Simulation summary

According to PBEsol+DMFT, LaCoB2 in Cc has a computed band gap of 0.00 eV. According to HSEsol, the (100) surface of In3Al2Sb5 in Imm2 (9.0 Å film) has a computed band gap of 1.27 eV.